## Mo1 N2 Zr1 (P4/mmm)
MACE-MPA-0 (machine-learned potential) results
E_form: -1.0 eV/atom